Simulation summary

LDA gives the MoN3Ta2 (10-11) surface [P-62m] (9.7 Å thick) a work function of 4.3 eV. r2SCAN predicts that the Fe2HfSi2 (010) surface [Pbcm] (3.5 Å thick) (remark: doubtful) has a work function of 4.3 eV. HISS+SOC gives the AuIr2Si2 (101) surface [I4/mmm] (3.5 Å thick) a work function of 4.4 eV. MVS predicts that the FePt2V (100) surface [Pmmn] (6.4 Å thick) (remark: doubtful) has a work function of 4.8 eV. r²SCAN+rVV10 predicts that the InNbTi2 (110) surface [Fm-3m] (6.9 Å thick) has a work function of 4.4 eV. PBEsol gives the N5Sc4Ti (110) surface [I4/mmm] (8.8 Å thick) (remark: doubtful) a work function of 2.8 eV. r²SCAN+SOC gives the (010) surface of TiMo3 [Cmmm] (4.5 Å film) a work function of 4.6 eV. HISS predicts that the CCr3N (110) surface [Cmcm] (10.5 Å thick) has a work function of 3.9 eV. LDA predicts that the CsCl-type ScZn (110) surface (7.0 Å thick) has a work function of 4.1 eV. r2SCAN predicts that the InPt8 (001) surface [I4/mmm] (3.9 Å thick) has a work function of 5.5 eV. PBEsol gives a neutral Sb vacancy (site 1 of 4) in a sheet of Sb4Se3Te3 (20-atom cell) (remark: doubtful) a work function of 4.5 eV. HSEsol gives the Cr2FeS4 (001) surface [C2/m] (5.1 Å thick) (remark: doubtful: this k-mesh is coarse for a metal) a work function of 5.6 eV.